Calculated properties

1. clean (001)-oriented monoclinic HfO2 surface, surface Hf atom (bonded to 6 O; 0.9 Å below the adsorbate-free surface's top heavy atom) beside reacted BF3 (split into BF2 (on Hf and O) and F (on Hf)), adsorbate coverage of 0.95 per nm²: PBEsol ΔSCF on r²SCAN+rVV10 geometries (remark: its lab check passed, but had no case like this; the surface is metastable, as it has a lower form; other products may be lower; less sure for a transition metal in a compound) Hf 4f7/2 core-level shift with respect to the substrate line 0.16 eV